{"formula": "o-hafnia", "sg": "Pca21", "case": "F_O–Sc_Hf center, charge -1, spin 1/2, on the O site with 3 Hf at a mean 2.10 Å, about C1 symmetry, nucleus: Hf with 7 O at 2.05 to 2.23 Å, 3.41 Å from the atom with the most spin", "xc": "r2SCAN on HSE06 geometries", "remark": "hardly checked against measurements for such a metal; this charge is never the stable one; the electron may be partly the host's own; the orbital term is left out, and may be large; the isotropic part lacks core polarization", "isotropic ¹⁷⁷Hf hyperfine coupling a [MHz]": 29.0, "axial ¹⁷⁷Hf hyperfine coupling b (A∥ = a + 2b) [MHz]": -0.87}
{"formula": "OH-terminated α-cristobalite SiO2(101) bearing 4.9 single Si–OH groups per square nanometer", "case": "O atom (bonded to C and Ta; accepting an H bond from O; one of 5 alike) of intact adsorbed Ta(OMe)5, coverage 0.61 per nm²", "xc": "PBEsol ΔSCF on r2SCAN+rVV10 geometries", "remark": "its lab check passed, but had no case like this", "core-level O 1s binding energy (from the vacuum level of the adsorbate-free surface, calibrated to one measured line) [eV]": 536.88, "core-level O 1s binding-energy shift (relative to the substrate's own line) [eV]": -1.06}